Relaxed structures from a DFT study of Mg on Si's site next to Mg on Si's site in SiC (P63mc)

They can include metastable forms and reference structures, such as a clean host or a free molecule. Learned potentials proposed many of the starting structures, and made any amorphous part.

A periodic cell (C200Mg2Si198, net moment 2 μB), relaxed in DD-r2SCAN (15.1% exact exchange):
400
Lattice="15.3472 0 0 -7.6736 13.291 0 0 0 20.0951" pbc="T T T"
Si -3.07 5.317 -0.001
Si 0.009 5.316 0
Si 3.071 5.319 -0.001
Si 6.136 5.319 -0.002
Si 9.198 5.316 0
Si -1.493 7.955 0.017
Si 1.541 7.979 -0.001
Si 4.604 7.974 -0.001
Si 7.666 7.979 -0.001
Si 10.7 7.955 0.017
Si 3.084 10.635 0
Si 6.123 10.635 0
C 2.849 0.128 1.787
C 6.358 0.128 1.787
C 9.236 0.005 1.878
C 12.277 0.003 1.881
C 15.318 0.005 1.878
C 1.515 2.683 1.881
C 4.604 2.663 1.883
C 7.692 2.683 1.881
C 10.745 2.661 1.882
C 13.809 2.661 1.882
C 0.002 5.313 1.884
C 3.07 5.319 1.885
C 6.137 5.319 1.885
C 9.206 5.313 1.884
C 12.277 5.314 1.884
C -1.515 7.94 1.892
C 10.722 7.94 1.892
C 1.54 7.972 1.887
C 4.604 7.974 1.885
C 7.667 7.972 1.887
C 0.009 10.626 1.888
C 3.076 10.63 1.887
C 6.131 10.63 1.887
C 9.199 10.626 1.888
C -3.07 10.386 1.99
Mg -3.07 12.411 2.43
Si -0.008 1.775 2.513
Si 3.056 1.813 2.522
Si 6.151 1.813 2.522
Si 9.215 1.775 2.513
Si 12.277 1.773 2.511
Si -1.535 4.43 2.513
Si 1.534 4.442 2.519
Si 4.604 4.437 2.514
Si 7.673 4.442 2.519
Si 10.742 4.43 2.513
Si -3.07 7.082 2.518
Si 0.017 7.075 2.523
Si 3.073 7.09 2.515
Si 6.134 7.09 2.515
Si 9.191 7.075 2.523
Si 1.543 9.745 2.516
Si 4.604 9.743 2.518
Si 7.664 9.745 2.515
Si -6.182 12.389 2.522
Si 0.042 12.389 2.522
Si 3.082 12.4 2.515
Si 6.125 12.4 2.515
Si -4.644 9.701 2.554
Si -1.496 9.701 2.554
C -0.002 1.771 4.403
C 3.067 1.773 4.405
C 6.14 1.773 4.405
C 9.209 1.771 4.403
C 12.277 1.772 4.402
C -1.535 4.43 4.404
C 1.535 4.43 4.407
C 4.604 4.429 4.404
C 7.672 4.43 4.407
C 10.742 4.43 4.404
C -3.07 7.088 4.409
C 0.006 7.081 4.41
C 3.071 7.086 4.405
C 6.137 7.086 4.405
C 9.202 7.081 4.41
C -4.626 9.73 4.439
C -1.514 9.73 4.439
C 1.54 9.743 4.407
C 4.604 9.744 4.407
C 7.667 9.743 4.407
C -6.145 12.402 4.407
C 0.005 12.402 4.407
C 3.072 12.403 4.405
C 6.136 12.403 4.405
C -3.07 12.398 4.545
Si 9.212 0 5.028
Si 12.277 0 5.026
Si 15.343 0 5.028
Si 1.531 2.658 5.028
Si 4.604 2.658 5.028
Si 7.676 2.658 5.028
Si 10.743 2.658 5.025
Si 13.811 2.658 5.025
Si -3.07 5.315 5.027
Si 0.001 5.312 5.03
Si 3.07 5.316 5.028
Si 6.137 5.316 5.028
Si 9.206 5.312 5.03
Si -1.529 7.963 5.04
Si 1.538 7.972 5.029
Si 4.604 7.973 5.028
Si 7.669 7.972 5.029
Si 10.736 7.963 5.04
Si -3.07 10.615 5.029
Si 0.01 10.628 5.04
Si 3.072 10.631 5.028
Si 6.136 10.631 5.028
Si 9.198 10.628 5.039
Si -4.609 13.288 5.034
Si -1.531 13.288 5.034
C 3.06 0.003 6.922
C 6.148 0.003 6.922
C 9.21 0 6.911
C 12.277 0 6.909
C 15.344 0 6.911
C -1.536 2.657 6.909
C 1.533 2.657 6.91
C 4.604 2.656 6.909
C 7.675 2.658 6.91
C 10.743 2.657 6.908
C -0.001 5.314 6.912
C 3.069 5.315 6.91
C 6.138 5.315 6.91
C 9.208 5.314 6.912
C 12.277 5.314 6.911
C -1.534 7.967 6.92
C 1.535 7.973 6.912
C 4.604 7.973 6.91
C 7.672 7.973 6.912
C 10.741 7.967 6.92
C -3.07 10.621 6.923
C 0.004 10.633 6.918
C 3.07 10.633 6.911
C 6.137 10.633 6.911
C 9.203 10.633 6.918
Si 1.529 0.887 7.544
Si 4.604 0.884 7.539
Si 7.678 0.887 7.544
Si 10.744 0.886 7.538
Si 13.811 0.886 7.538
Si -0.001 3.543 7.539
Si 3.068 3.543 7.538
Si 6.139 3.543 7.538
Si 9.209 3.543 7.539
Si 12.277 3.543 7.538
Si -1.535 6.198 7.543
Si 1.534 6.201 7.539
Si 4.604 6.202 7.538
Si 7.673 6.201 7.539
Si 10.742 6.198 7.543
Si -3.07 8.852 7.547
Si 0 8.859 7.542
Si 3.07 8.86 7.539
Si 6.138 8.86 7.539
Si 9.207 8.859 7.542
Si -4.604 11.517 7.541
Si -1.536 11.517 7.541
Si 1.537 11.519 7.542
Si 4.604 11.519 7.539
Si 7.67 11.519 7.542
C 1.531 0.887 9.431
C 4.604 0.886 9.428
C 7.676 0.887 9.431
C 10.743 0.886 9.427
C 13.811 0.886 9.427
C -0.001 3.544 9.427
C 3.068 3.544 9.426
C 6.139 3.544 9.426
C 9.208 3.544 9.427
C 12.277 3.543 9.427
C -1.535 6.2 9.431
C 1.534 6.202 9.427
C 4.604 6.202 9.427
C 7.673 6.202 9.427
C 10.743 6.2 9.431
C -3.07 8.857 9.434
C 0 8.86 9.43
C 3.069 8.861 9.427
C 6.138 8.861 9.427
C 9.207 8.86 9.43
C -4.605 11.518 9.43
C -1.535 11.518 9.43
C 1.536 11.52 9.43
C 4.604 11.52 9.427
C 7.672 11.52 9.43
Si 3.068 0 10.048
Si 6.139 0 10.048
Si 9.21 0.001 10.05
Si 12.277 0 10.048
Si 15.345 0.001 10.05
Si -1.536 2.658 10.048
Si 1.533 2.659 10.048
Si 4.604 2.658 10.046
Si 7.674 2.659 10.048
Si 10.743 2.658 10.048
Si 0 5.315 10.048
Si 3.069 5.316 10.047
Si 6.138 5.316 10.047
Si 9.208 5.315 10.048
Si 1.535 7.974 10.048
Si 4.604 7.975 10.048
Si 7.672 7.974 10.047
Si -6.14 10.633 10.049
Si -3.07 10.632 10.049
Si 0 10.633 10.049
Si 3.07 10.633 10.048
Si 6.137 10.633 10.048
Si -3.07 5.315 10.05
Si -1.535 7.973 10.051
Si 10.742 7.973 10.051
C -0.002 0.001 11.931
C 3.069 0.001 11.931
C 6.138 0.001 11.931
C 9.209 0.001 11.931
C 12.277 0.001 11.931
C -1.536 2.659 11.931
C 1.533 2.66 11.93
C 4.604 2.66 11.927
C 7.674 2.66 11.93
C 10.743 2.659 11.931
C -3.07 5.316 11.932
C 0 5.317 11.931
C 3.069 5.317 11.93
C 6.138 5.317 11.929
C 9.208 5.317 11.93
C -4.605 7.975 11.933
C -1.534 7.975 11.933
C 1.536 7.974 11.929
C 4.604 7.975 11.93
C 7.672 7.974 11.929
C -6.14 10.633 11.931
C -3.07 10.633 11.931
C 0 10.633 11.931
C 3.07 10.633 11.93
C 6.137 10.633 11.93
Si -0.001 1.773 12.559
Si 3.069 1.775 12.555
Si 6.138 1.775 12.555
Si 9.208 1.773 12.559
Si 12.277 1.773 12.559
Si -1.535 4.431 12.559
Si 1.535 4.432 12.558
Si 4.604 4.432 12.558
Si 7.673 4.432 12.558
Si 10.742 4.431 12.559
Si -3.07 7.089 12.559
Si 0.001 7.089 12.557
Si 3.07 7.089 12.559
Si 6.138 7.089 12.558
Si 9.206 7.089 12.557
Si -4.604 9.749 12.56
Si -1.536 9.749 12.56
Si 1.536 9.746 12.557
Si 4.604 9.747 12.559
Si 7.671 9.746 12.556
Si -6.14 12.406 12.558
Si -3.07 12.405 12.56
Si 0.001 12.406 12.558
Si 3.07 12.405 12.559
Si 6.138 12.405 12.559
C -0.001 1.774 14.448
C 3.069 1.778 14.441
C 6.138 1.778 14.441
C 9.208 1.774 14.448
C 12.277 1.774 14.449
C -1.535 4.433 14.449
C 1.535 4.434 14.446
C 4.604 4.434 14.447
C 7.673 4.434 14.446
C 10.742 4.433 14.449
C -3.07 7.09 14.447
C 0.003 7.09 14.445
C 3.07 7.089 14.448
C 6.137 7.089 14.448
C 9.204 7.09 14.444
C -4.604 9.75 14.449
C -1.536 9.75 14.449
C 1.539 9.746 14.442
C 4.604 9.747 14.447
C 7.669 9.746 14.442
C -6.141 12.406 14.444
C -3.07 12.406 14.449
C 0.001 12.406 14.444
C 3.07 12.405 14.447
C 6.137 12.405 14.447
Si 3.068 0.006 15.061
Si 6.139 0.006 15.061
Si 9.209 0 15.067
Si 12.277 0 15.069
Si 15.346 0 15.067
Si -1.535 2.66 15.068
Si 1.535 2.663 15.063
Si 4.604 2.662 15.065
Si 7.673 2.663 15.063
Si 10.742 2.66 15.068
Si -3.07 5.319 15.068
Si 0.001 5.319 15.067
Si 3.069 5.319 15.068
Si 6.138 5.319 15.068
Si 9.206 5.319 15.067
Si -1.531 7.976 15.059
Si 1.537 7.976 15.068
Si 4.604 7.976 15.069
Si 7.671 7.976 15.068
Si 10.738 7.976 15.059
Si -3.07 10.636 15.08
Si 0.006 10.632 15.063
Si 3.07 10.633 15.068
Si 6.137 10.633 15.068
Si 9.201 10.632 15.063
C 3.065 0.015 16.933
C 6.142 0.015 16.933
C 9.212 0 16.95
C 15.342 0 16.95
C 1.532 2.668 16.945
C 4.604 2.664 16.949
C 7.675 2.668 16.945
C -1.525 7.973 16.94
C 10.732 7.973 16.94
C 0.014 10.628 16.934
C 9.193 10.628 16.934
C 12.277 0.001 16.952
C -1.536 2.662 16.952
C 10.743 2.662 16.952
C -3.07 5.32 16.954
C 0.001 5.32 16.95
C 3.069 5.319 16.953
C 6.138 5.319 16.953
C 9.206 5.32 16.95
C 1.537 7.975 16.953
C 4.604 7.975 16.953
C 7.67 7.975 16.953
C -3.07 10.643 16.978
C 3.073 10.633 16.951
C 6.135 10.633 16.951
Si -3.07 8.846 17.545
Si 1.527 0.896 17.565
Si 4.604 0.888 17.565
Si 7.68 0.896 17.565
Si 10.744 0.889 17.579
Si 13.81 0.889 17.579
Si -0.002 3.55 17.577
Si 3.069 3.547 17.579
Si 6.138 3.547 17.578
Si 9.209 3.55 17.577
Si 12.277 3.548 17.58
Si -1.532 6.204 17.576
Si 1.536 6.205 17.581
Si 4.604 6.205 17.581
Si 7.671 6.206 17.581
Si 10.74 6.204 17.576
Si 0.004 8.867 17.576
Si 3.071 8.863 17.582
Si 6.136 8.863 17.582
Si 9.203 8.867 17.576
Si -4.641 11.536 17.583
Si -1.499 11.536 17.583
Si 1.54 11.517 17.584
Si 4.604 11.519 17.582
Si 7.667 11.517 17.584
C -3.07 8.611 19.404
C -4.789 11.613 19.394
C -1.352 11.613 19.394
C 1.493 0.934 19.451
C 4.604 0.887 19.46
C 7.714 0.934 19.451
C 10.75 0.894 19.469
C 13.804 0.894 19.469
C 3.069 3.549 19.472
C 6.138 3.549 19.472
C 12.277 3.549 19.471
C -0.008 3.556 19.468
C 9.215 3.556 19.468
C -1.526 6.188 19.469
C 1.538 6.205 19.474
C 4.604 6.204 19.473
C 7.669 6.205 19.473
C 10.733 6.188 19.469
C 0.009 8.868 19.471
C 3.074 8.862 19.474
C 6.133 8.862 19.474
C 9.198 8.868 19.471
C 1.577 11.519 19.476
C 4.604 11.522 19.472
C 7.63 11.519 19.476
Si 3.028 0.011 20.022
Si 6.179 0.011 20.022
Mg -3.07 10.698 20.013
Si 9.221 0.003 20.083
Si 12.277 0.002 20.09
Si 15.333 0.003 20.083
Si -1.537 2.663 20.091
Si 1.524 2.679 20.089
Si 4.604 2.656 20.087
Si 7.683 2.679 20.089
Si 10.745 2.663 20.091
Si 0.023 10.658 20.081
Si 9.184 10.658 20.081

A periodic cell (C200Mg2Si198, charge -1, net moment 3 μB), relaxed in DD-r2SCAN (15.1% exact exchange):
400
Lattice="15.3472 0 0 -7.6736 13.291 0 0 0 20.0951" pbc="T T T"
Si 3.067 0.002 0.002
Si 6.139 0.002 0.001
Si 9.209 0.002 0.001
Si 12.276 0.002 0
Si 15.344 0.002 0.004
Si -1.537 2.66 0.002
Si 1.532 2.661 0.005
Si 4.603 2.659 0.003
Si 7.675 2.661 0.003
Si 10.743 2.66 0
Si -3.07 5.318 -0.001
Si -0.002 5.318 0
Si 3.068 5.318 0
Si 6.139 5.318 0
Si 9.208 5.318 -0.001
Si -4.605 7.974 0
Si -1.536 7.975 -0.001
Si 4.603 7.975 -0.001
Si 7.673 7.975 -0.002
Si -6.139 10.634 0
Si -3.07 10.634 -0.001
Si 3.068 10.634 -0.002
Si 6.138 10.634 -0.001
C 3.069 0 1.885
C 6.14 0 1.884
C 9.211 0 1.883
C 12.277 0 1.883
C 15.346 -0.001 1.887
C -1.535 2.658 1.885
C 1.535 2.659 1.888
C 4.604 2.659 1.886
C 7.675 2.66 1.885
C 10.743 2.658 1.884
C -3.069 5.316 1.883
C 0 5.316 1.883
C 3.069 5.317 1.882
C 6.139 5.317 1.883
C 9.208 5.316 1.883
C -1.533 7.973 1.882
C 1.536 7.974 1.881
C 4.604 7.974 1.882
C 7.673 7.974 1.881
C 10.742 7.973 1.883
C -6.14 10.633 1.884
C -3.069 10.632 1.883
C 0.002 10.631 1.88
C 3.07 10.632 1.881
C 6.137 10.632 1.881
Si 0 1.772 2.515
Si 3.069 1.771 2.516
Si 6.14 1.772 2.512
Si 9.209 1.772 2.512
Si 12.278 1.772 2.513
Si -1.534 4.43 2.513
Si 1.535 4.431 2.513
Si 4.604 4.432 2.511
Si 7.673 4.431 2.512
Si 10.743 4.43 2.512
Si -3.069 7.088 2.51
Si 0.002 7.087 2.51
Si 3.07 7.088 2.512
Si 6.138 7.088 2.511
Si 9.207 7.088 2.51
Si -4.604 9.746 2.508
Si -1.532 9.745 2.506
Si 1.536 9.745 2.51
Si 4.604 9.746 2.511
Si 7.672 9.746 2.508
Si -6.138 12.406 2.514
Si -3.07 12.406 2.512
Si 0.002 12.403 2.508
Si 3.071 12.403 2.511
Si 6.138 12.403 2.512
C 0 1.77 4.402
C 3.071 1.769 4.404
C 6.141 1.771 4.398
C 9.21 1.771 4.4
C 12.279 1.77 4.402
C -1.533 4.429 4.402
C 1.537 4.43 4.399
C 4.605 4.433 4.397
C 7.674 4.431 4.4
C 10.743 4.429 4.401
C -3.068 7.087 4.398
C 0.004 7.085 4.397
C 3.071 7.087 4.401
C 6.139 7.088 4.4
C 9.207 7.087 4.398
C -4.604 9.744 4.395
C -1.528 9.742 4.392
C 1.538 9.743 4.398
C 4.605 9.744 4.4
C 7.67 9.743 4.395
C -6.137 12.404 4.402
C -3.068 12.404 4.399
C 0.006 12.4 4.392
C 3.073 12.401 4.398
C 6.138 12.401 4.398
Si 3.071 -0.001 5.036
Si -1.532 2.656 5.026
Si 1.536 2.658 5.024
Si 4.606 2.661 5.02
Si 7.673 2.658 5.021
Si 10.744 2.656 5.023
Si -3.068 5.315 5.022
Si 0.003 5.314 5.022
Si 3.071 5.315 5.024
Si 6.138 5.316 5.023
Si 9.208 5.315 5.022
Si -1.529 7.971 5.015
Si 1.537 7.972 5.022
Si 4.605 7.973 5.023
Si 7.672 7.973 5.02
Si 10.742 7.972 5.016
Si -3.062 10.628 5.007
Si 0.005 10.63 5.017
Si 3.071 10.63 5.022
Si 6.138 10.631 5.022
Si 9.204 10.629 5.01
Si -1.528 13.286 5.014
Si 1.539 13.287 5.017
Si 4.606 13.288 5.022
Si 7.672 13.287 5.022
C 3.074 0 6.931
C -1.533 2.655 6.908
C 1.537 2.661 6.897
C 4.607 2.667 6.889
C 7.676 2.66 6.902
C 10.745 2.657 6.905
C -3.068 5.314 6.904
C 0.003 5.314 6.903
C 3.071 5.314 6.907
C 6.14 5.317 6.905
C 9.208 5.315 6.904
C -1.526 7.966 6.893
C 1.538 7.971 6.905
C 4.605 7.972 6.907
C 7.672 7.972 6.903
C 10.74 7.969 6.896
C -3.055 10.618 6.88
C 0.007 10.626 6.899
C 3.072 10.629 6.905
C 6.138 10.629 6.905
C 9.198 10.623 6.886
C -1.517 13.281 6.884
C 1.545 13.286 6.896
C 4.605 13.287 6.903
C 7.666 13.283 6.895
Si 4.641 0.899 7.54
Si 7.688 0.884 7.519
Si 10.748 0.883 7.533
Si 13.812 0.881 7.54
Si 0.004 3.542 7.54
Si 3.072 3.537 7.536
Si 6.138 3.545 7.538
Si 9.21 3.543 7.533
Si 12.28 3.542 7.536
Si -1.531 6.198 7.531
Si 1.537 6.198 7.536
Si 4.605 6.199 7.537
Si 7.673 6.202 7.535
Si 10.744 6.199 7.532
Si -3.064 8.844 7.514
Si 0.003 8.856 7.532
Si 3.071 8.858 7.536
Si 6.138 8.859 7.536
Si 9.207 8.857 7.53
Si -4.6 11.489 7.491
Si -1.528 11.514 7.522
Si 1.539 11.516 7.532
Si 4.605 11.517 7.535
Si 7.673 11.519 7.532
Si 1.511 0.893 7.553
C 4.79 0.975 9.348
C -4.598 11.241 9.332
C 7.742 0.895 9.401
C 10.751 0.887 9.422
C 13.777 0.883 9.427
C 1.376 0.961 9.378
C 3.073 3.538 9.426
C 9.216 3.549 9.422
C 12.276 3.545 9.424
C -0.013 3.566 9.426
C 6.157 3.574 9.428
C -1.534 6.197 9.419
C 1.537 6.201 9.426
C 4.604 6.203 9.427
C 7.677 6.207 9.424
C 10.743 6.196 9.42
C -3.056 8.811 9.384
C 9.199 8.84 9.422
C 0.005 8.857 9.423
C 3.07 8.858 9.426
C 6.136 8.859 9.427
C -1.522 11.515 9.411
C 1.543 11.517 9.423
C 4.601 11.516 9.426
C 7.666 11.52 9.424
Mg 3.111 0 9.994
Si 6.182 0.026 9.976
Si 9.233 -0.001 10.042
Si 12.27 -0.001 10.048
Si 15.327 0.017 10.044
Si 1.52 2.655 10.043
Si 4.627 2.652 10.036
Si 7.681 2.664 10.037
Si 10.745 2.658 10.044
Si 13.811 2.657 10.044
Si -3.069 5.314 10.044
Si -0.002 5.32 10.049
Si 3.07 5.307 10.047
Si 6.144 5.326 10.049
Si 9.21 5.317 10.045
Si -1.524 7.959 10.047
Si 1.537 7.971 10.048
Si 4.602 7.972 10.048
Si 10.746 7.965 10.044
Si 0.007 10.632 10.045
Si 3.071 10.629 10.048
Si 6.135 10.633 10.049
Si 7.665 7.969 10.051
Si -3.024 10.571 10.056
Si 9.174 10.613 10.067
C 6.374 0.135 11.83
C 9.236 0.002 11.93
C 12.268 0 11.933
C 15.302 0.003 11.935
C 1.509 2.695 11.934
C 4.597 2.667 11.937
C 7.688 2.678 11.927
C 10.743 2.659 11.93
C 13.806 2.66 11.932
C -0.003 5.32 11.933
C 3.067 5.32 11.934
C 6.138 5.324 11.935
C 9.207 5.315 11.929
C 12.276 5.313 11.929
C -1.517 7.945 11.93
C 1.537 7.972 11.932
C 4.603 7.975 11.933
C 7.669 7.974 11.934
C 10.73 7.952 11.927
C -3.054 10.461 11.859
C 0.003 10.626 11.93
C 3.07 10.629 11.934
C 6.134 10.631 11.935
C 9.201 10.635 11.943
C 2.873 0.115 12.061
Si -4.587 9.739 12.544
Si -1.546 9.725 12.548
Mg -3.06 12.394 12.526
Si -0.006 1.776 12.562
Si 3.034 1.823 12.598
Si 6.138 1.816 12.574
Si 9.211 1.775 12.561
Si 12.276 1.773 12.559
Si -1.536 4.431 12.558
Si 1.524 4.444 12.562
Si 4.602 4.436 12.561
Si 7.674 4.443 12.562
Si 10.742 4.431 12.557
Si -3.069 7.086 12.554
Si 0.002 7.081 12.562
Si 3.069 7.089 12.56
Si 6.136 7.091 12.564
Si 9.205 7.085 12.559
Si 1.534 9.742 12.561
Si 4.603 9.745 12.562
Si 7.672 9.745 12.566
Si -6.197 12.411 12.6
Si 0.039 12.389 12.571
Si 3.078 12.4 12.567
Si 6.121 12.405 12.565
C 10.741 4.432 14.449
C -3.071 7.091 14.448
C -4.604 9.753 14.447
C -1.54 9.75 14.448
C -0.003 1.775 14.457
C 3.062 1.801 14.488
C 6.137 1.782 14.459
C 9.206 1.774 14.452
C 12.275 1.774 14.452
C -1.537 4.433 14.451
C 1.529 4.44 14.456
C 4.603 4.439 14.454
C 7.673 4.435 14.453
C -0.002 7.092 14.453
C 3.068 7.092 14.452
C 6.137 7.092 14.454
C 9.207 7.091 14.451
C 1.532 9.748 14.452
C 4.601 9.748 14.453
C 7.669 9.746 14.456
C -6.161 12.4 14.489
C -0.003 12.409 14.456
C 3.066 12.405 14.456
C 6.129 12.406 14.457
C -3.075 12.429 14.606
Si 3.071 0.007 15.087
Si 6.121 0.002 15.092
Si 9.203 0.002 15.075
Si 12.273 0.002 15.075
Si 15.338 0.002 15.085
Si -1.537 2.661 15.072
Si 1.527 2.669 15.085
Si 4.601 2.668 15.085
Si 7.672 2.662 15.075
Si 10.741 2.661 15.071
Si -3.071 5.321 15.069
Si -0.004 5.322 15.073
Si 3.066 5.32 15.073
Si 6.137 5.32 15.073
Si 9.208 5.321 15.071
Si -4.603 7.985 15.066
Si -1.539 7.983 15.068
Si 1.531 7.977 15.071
Si 4.602 7.977 15.072
Si 7.673 7.977 15.072
Si -6.139 10.632 15.078
Si -0.009 10.633 15.068
Si 3.066 10.633 15.073
Si 6.136 10.634 15.074
Si -3.073 10.658 15.077
C 3.051 0.013 16.983
C 6.152 0.013 16.982
C 9.208 0.004 16.959
C 12.274 0.003 16.959
C 15.338 0.006 16.969
C 1.526 2.666 16.969
C 4.605 2.664 16.968
C 7.675 2.663 16.961
C 10.741 2.661 16.956
C 13.808 2.661 16.959
C -3.072 5.319 16.955
C -0.004 5.32 16.959
C 3.067 5.319 16.959
C 6.138 5.319 16.958
C 9.208 5.319 16.956
C -4.605 7.976 16.956
C -1.538 7.976 16.956
C 1.533 7.977 16.956
C 4.602 7.976 16.957
C 7.673 7.976 16.958
C -3.072 10.625 16.974
C -0.003 10.636 16.956
C 3.067 10.634 16.957
C 6.137 10.635 16.959
C 9.207 10.632 16.964
Si 1.527 0.892 17.598
Si 4.601 0.887 17.591
Si 7.676 0.892 17.596
Si 10.741 0.889 17.585
Si 13.808 0.89 17.589
Si -0.005 3.549 17.589
Si 3.066 3.546 17.589
Si 6.139 3.547 17.589
Si 9.208 3.548 17.584
Si 12.275 3.548 17.584
Si -1.537 6.206 17.583
Si 1.532 6.205 17.584
Si 4.603 6.204 17.584
Si 7.673 6.205 17.584
Si 10.742 6.206 17.582
Si -3.071 8.863 17.589
Si -0.004 8.864 17.582
Si 3.067 8.862 17.583
Si 6.138 8.862 17.584
Si 9.209 8.862 17.586
Si -4.605 11.525 17.588
Si -1.539 11.524 17.586
Si 1.531 11.521 17.583
Si 4.602 11.521 17.584
Si 7.673 11.521 17.586
C 1.528 0.891 19.487
C 4.603 0.889 19.482
C 7.678 0.891 19.484
C 10.743 0.888 19.475
C 13.809 0.889 19.479
C -0.004 3.547 19.479
C 3.068 3.546 19.479
C 6.14 3.546 19.479
C 9.209 3.547 19.475
C 12.276 3.546 19.475
C -1.536 6.203 19.474
C 1.533 6.203 19.474
C 4.603 6.203 19.475
C 7.673 6.203 19.474
C 10.742 6.203 19.473
C -3.071 8.858 19.48
C -0.001 8.861 19.473
C 3.069 8.861 19.474
C 6.138 8.861 19.474
C 9.208 8.861 19.477
C -4.606 11.52 19.48
C -1.535 11.52 19.478
C 1.534 11.521 19.474
C 4.603 11.52 19.474
C 7.672 11.52 19.477
Si 1.533 7.976 20.093
Si -0.001 10.634 20.092
